First-principles data

## Ru(0001) with adsorbed CCO
rev-vdW-DF2 results
shortest interfacial C–Ru bond, adsorbate C to surface Ru: 2.07 Å
d(C–C) in the adsorbate: 1.33 Å
C–O bond length in the adsorbate: 1.17 Å